DFT results

1. Cs3 N3 Te1 (Cm): r²SCAN density 3.37 g/cc, ΔE vs. competing phases 28 meV/atom, cohesive energy Ec 3.28 eV per atom
2. Be1 Cu2 Si1 Te4 (I4̄2m): r2SCANh E_f -0.23 eV per atom